formula	space group	functional	remark	energy of mixing from NbPt3 and NbPd3 in the Pmmn structure [meV/atom]
monoclinic Nb4Pd3Pt9	#8	optB88-vdW	doubtful: it includes the strain energy of another functional's geometry	-16.79